HSE06 on r2SCAN geometries run on amorphous oxide with a metal composition of In:Ga:Zn = 3:1:2, O atom (bonded to 2 In and 2 Zn; 2.98 Å from the defect) at interstitial H (charge -1; as H on metal; nearest metals In at 1.8 Å, In at 2.0 Å, In at 2.8 Å, In at 3.0 Å and In at 3.4 Å) (remark: such values missed their lab check; a learned potential made the glass; usually not the lowest form at this charge; includes a lasting rearrangement of the glass) finished: C_Q (e²qQ/h) of ¹⁷O = -2.70 MHz